Simulation summary

With r²SCAN+rVV10, we obtain for the etch step *RuOCl2 + *Cl → RuOCl3(g) (the Ru is an adatom, and takes Cl from the terrace) on Ru(0001) with 6.0×10¹⁴ cm⁻² Cl adsorbed on the terrace (1.01 nm² cell) (remark: a structure isn't fully relaxed) a ZPE(TS) − ZPE(IS) of -0.02 eV. With r²SCAN+rVV10, we obtain for the reaction PH3(g) → PH2* + H* (dissociative adsorption) at the two atoms of one dimer (bare Si and bare Si) on Si0.75Ge0.25 (001) 2x1, clean, fully strained to Si, in-plane strain −1.0% (2.36 nm² cell) (remark: one random arrangement of the alloy) a zero-point vibrational contribution to the activation energy out of the adsorbed precursor state of -0.09 eV, a zero-point energy correction to the transition-state energy relative to the separated reactants of 0.00 eV, a ΔZPE_ads before reaction of 0.09 eV and a zero-point correction to ΔE_rxn, from the separated reactants to the product of 0.06 eV. Calculations on the reaction SiCl2(g) + H* → SiHCl2* (insertion in a surface bond) at a surface Si atom on H-covered Si(001)-(2×1) whose reaction site has one C atom directly underneath (2.36 nm² cell) with r²SCAN+rVV10 yield a zero-point vibrational contribution to the activation energy out of the adsorbed precursor state of -0.02 eV, a zero-point energy correction to the transition-state energy relative to the separated reactants of -0.01 eV, a ΔZPE_ads before reaction of 0.01 eV and a zero-point correction to ΔE_rxn, from the separated reactants to the product of 0.07 eV. Calculations on the etch step NF3(g) → F (on 1 Ti) + F (on 2 Ti) + NF (on 1 O), which frees NOF (NF3 breaking its N-F bond) on pristine anatase TiO2(101) (1.16 nm² cell) with r²SCAN+rVV10 yield a ZPE correction to Ea (from the adsorbed state) of -0.06 eV, a zero-point energy correction to the transition-state energy, relative to the separated reactants of -0.02 eV, a zero-point energy correction to the pre-reaction adsorption energy of 0.04 eV and a change in zero-point energy from the separated reactants to the product of -0.02 eV. With r²SCAN+rVV10, we obtain for the reaction InCH3(g) + NH2* → NH(InH(CH3))* (insertion in a surface bond) at a surface Ga atom on otherwise H-covered GaN(0001) (H on three top atoms in four, a neighbouring Ga bears H, 1.05 nm² cell) (remark: the surface rearranged as it relaxed) a zero-point vibrational contribution to the activation energy out of the adsorbed precursor state of -0.19 eV, a zero-point energy correction to the transition-state energy relative to the separated reactants of -0.11 eV, a ΔZPE_ads before reaction of 0.08 eV and a zero-point correction to ΔE_rxn, from the separated reactants to the product of -0.05 eV. With r²SCAN+rVV10, we obtain for the reaction O-Zr(C5H5)(NMe2)2* + NH3 → O-Zr(C5H5)(NH2)(NMe2)* + HNMe2 (co-reactant's ligand exchange; following O-H* + ZrCp(NMe2)3 → O-Zr(C5H5)(NMe2)2* + HNMe2; the grafted Zr is bonded to one O of the surface) on α-cristobalite SiO2(101) with 4.9 single Si-OH groups per nm² (1.63 nm² cell) (remark: other bonds change too) a zero-point correction to the activation barrier (from an intermediate) of -0.03 eV, a zero-point energy correction to the transition-state energy relative to the separated reactants of 0.10 eV and a zero-point energy correction to the reaction energy from the separated reactants to the separated products of 0.03 eV. Calculations on the etch step CH3F(g) → CH3 (on 1 N) + F (on 1 Al) (CH3F breaking its C-F bond) on adsorbate-free AlN(10-10) (0.93 nm² cell) with r²SCAN+rVV10 yield a barrier ZPE correction (referenced to the adsorbed initial state) of -0.07 eV, a ZPE correction to the transition-state energy relative to the separated reactants of -0.04 eV, a ZPE correction to E_ads (before reaction) of 0.04 eV and a zero-point vibrational energy (ZPVE) contribution to the reaction energy from isolated reactants to product of 0.04 eV. Calculations on the reaction O-H* + Zr(NEtMe)4 → O-Zr(NEtMe)3* + HNEtMe (first ligand exchange) on α-phase Al2O3(0001) surface after hydroxylation, with an areal density of bridging OH of 15.3 nm⁻² (1.37 nm² cell) with r²SCAN+rVV10 yield a zero-point vibrational contribution to the activation energy out of the adsorbed precursor state of -0.07 eV, a zero-point energy correction to the transition-state energy relative to the separated reactants of -0.05 eV and a ΔZPE_ads before reaction of 0.03 eV. With r²SCAN+rVV10, we obtain for the etch step (*Si)2(*SiH)SiF + HF(g) → (*Si)(*SiH)SiF2 + *SiH (HF breaking the Si-Si back bond) on Si(100)-(2×1):H with one H on each dimer atom (1.18 nm² cell) a ZPE correction to Ea (from the adsorbed state) of -0.14 eV, a zero-point energy correction to the transition-state energy, relative to the separated reactants of -0.07 eV, a zero-point energy correction to the pre-reaction adsorption energy of 0.07 eV and a change in zero-point energy from the separated reactants to the product of 0.02 eV. With r²SCAN+rVV10, we obtain for the etch step *MoO + *F → MoOF(g) (the Mo is an adatom, and takes F from the terrace) on Mo(110) with 3.6×10¹⁴ cm⁻² F adsorbed on the terrace (1.12 nm² cell) a ZPE(TS) − ZPE(IS) of -0.01 eV. With r²SCAN+rVV10, we obtain for the etch step (*N)2(*NH)SiF + HF(g) + NH3(g) → (*N)(*NH)SiF2 + *NH + NH3(g) (HF breaking the Si-N back bond (to *N), with NH3 as the proton's relay) on OH/NH-terminated β-Si3N4(0001) (6.0 OH/nm², 6.0 NH/nm²) (1.50 nm² cell) (remark: the surface is metastable, as it has a lower form) a barrier ZPE correction (referenced to the adsorbed initial state) of -0.01 eV, a ZPE correction to the transition-state energy relative to the separated reactants of 0.14 eV, a zero-point energy correction to the co-adsorption energy of the two reactant molecules of 0.15 eV and a zero-point energy correction to the reaction energy from separated reactants to separated products of 0.11 eV. Calculations on the ligand transfer O* + COCl2 → O-COCl* + Cl*, which hands Cl to a top Zn atom (originally bonded to 3 O) on clean wurtzite ZnO(10-10) surface (1.34 nm² cell) with r²SCAN+rVV10 yield a ZPE correction to Ea (from the adsorbed state) of -0.02 eV, a zero-point energy correction to the transition-state energy, relative to the separated reactants of 0.01 eV, a zero-point energy correction to the pre-reaction adsorption energy of 0.03 eV and a change in zero-point energy from the separated reactants to the product of 0.05 eV. With r²SCAN+rVV10, we obtain for the ligand transfer F* + Hhfac → hfac* + HF, which hands hfac to a top Hf atom (originally bonded to 6 F) on HfF4(100) (1.52 nm² cell) a ZPE correction to Ea (from the adsorbed state) of -0.09 eV, a zero-point energy correction to the transition-state energy, relative to the separated reactants of -0.07 eV, a zero-point energy correction to the pre-reaction adsorption energy of 0.02 eV and a zero-point energy correction to the reaction energy, from separated reactants to separated products of -0.09 eV. With r²SCAN+rVV10, we obtain for the reaction Cl* + H* → HCl(g) (recombinative desorption) at two top atoms that surface each other across a trough (Si-Cl and Ge-H) on otherwise hydrogen-terminated Si(110) surface (1.25 nm² cell) an E_ZPE(TS) − E_ZPE(initial state) of -0.09 eV and a ΔE_ZPE of the reaction, with the products at infinite separation of -0.07 eV. With r²SCAN+rVV10, we obtain for the reaction GeH2(g) + Cl* → GeH2Cl* (insertion in a surface bond) at a surface Ge atom on Ge(111):Cl (1.25 nm² cell) (remark: other bonds change too; the saddle may be that of another motion) a zero-point vibrational contribution to the activation energy out of the adsorbed precursor state of -0.03 eV and a zero-point energy correction to the transition-state energy relative to the separated reactants of 0.11 eV. Calculations on the etch step SF4(g) → F (on 2 Sr) + F (on 3 Sr and 1 Ti) + SF2 (on 2 O and 2 Sr) (SF4 breaking its S-F bond) on SrTiO3(001) (tetragonal phase, SrO termination, no adsorbates) (1.21 nm² cell) with r²SCAN+rVV10 (remark: the path starts from an adduct; the saddle covers only a later part of the step) yield a zero-point energy (ZPE) contribution to the barrier height, relative to the path's starting point of -0.01 eV. Calculations on the etch step *Cu + *F → CuF(g) (the Cu is an adatom, and takes F from the terrace) on Cu(111) with 1.1×10¹⁴ cm⁻² F adsorbed on the terrace (0.88 nm² cell) with r²SCAN+rVV10 yield a ZPE(TS) − ZPE(IS) of -0.02 eV and a ZPE(separated products) − ZPE(reactants) of -0.03 eV. Calculations on the ligand transfer F* + AlCl(CH3)2 → Cl* + AlF(CH3)2, which hands Cl to a top Hf atom (originally bonded to 5 F and 3 O; already with 1 Cl in place of as many F) on fluorinated m-HfO2(-111), F areal density 18.3 × 10¹⁴ cm⁻² (1.31 nm² cell) with r²SCAN+rVV10 (remark: the starting surface has a lower form; the surface is metastable, as it has a lower form) yield a ZPE correction to Ea (from the adsorbed state) of 0.00 eV, a zero-point energy correction to the transition-state energy, relative to the separated reactants of 0.06 eV and a zero-point energy correction to the pre-reaction adsorption energy of 0.06 eV. With r²SCAN+rVV10, we obtain for the reaction O-H* + InMe2(dmp) → O-InMe(dmp)* + CH4 (first ligand exchange; dmp = 3-dimethylaminopropyl) on hydroxylated β-Ga2O3 substrate, (010) face, OH site density 5.8 nm^-2 (terminal) and 5.8 nm^-2 (bridging) (1.37 nm² cell) a zero-point vibrational contribution to the activation energy out of the adsorbed precursor state of -0.09 eV, a zero-point energy correction to the transition-state energy relative to the separated reactants of -0.08 eV and a ΔZPE_ads before reaction of 0.02 eV. Calculations on the reaction SiH2Cl2(g) → SiH2Cl* + Cl* (dissociative adsorption) at the two atoms of one dimer (bare Si and bare Si) on otherwise hydrogen-terminated silicon (001)-(2×1) with one gallium atom just below the adsorption site (2.36 nm² cell) with r²SCAN+rVV10 yield a zero-point vibrational contribution to the activation energy out of the adsorbed precursor state of -0.04 eV, a zero-point energy correction to the transition-state energy relative to the separated reactants of -0.02 eV, a ΔZPE_ads before reaction of 0.01 eV and a zero-point correction to ΔE_rxn, from the separated reactants to the product of 0.01 eV. Calculations on the ligand transfer F* + BCl3 → Cl* + BFCl2, which hands Cl to a top La atom (originally bonded to 9 F) on LaF3(0001) surface (1.33 nm² cell) with r²SCAN+rVV10 yield a ZPE correction to Ea (from the adsorbed state) of -0.01 eV, a zero-point energy correction to the transition-state energy, relative to the separated reactants of 0.03 eV, a zero-point energy correction to the pre-reaction adsorption energy of 0.04 eV and a zero-point energy correction to the reaction energy, from separated reactants to separated products of 0.03 eV. Calculations on the reaction Zn (adatom) + Ga (top layer) → Zn (top layer) + Ga (adatom) (an adatom's exchange into the top layer) on clean (110)-oriented GaSb surface (1.58 nm² cell) with r²SCAN+rVV10 yield an E_ZPE(TS) − E_ZPE(initial state) of -0.01 eV and a ZPE correction to the reaction energy of -0.01 eV.